First-principles data

* NaAuNpSe3 [Cmcm]: r²SCAN+rVV10 EFG Vzz (Au) -10.3 ×10²¹ V/m², η of the EFG at Au 0.33
* Hg2PuCl8 [P-1]: r²SCAN+rVV10 EFG Vzz (Hg) -35.3 ×10²¹ V/m², η of the EFG at Hg 0.36, abs(CQ) for Hg 330 MHz, highest zero-field quadrupole resonance frequency of the Hg nuclei 169 MHz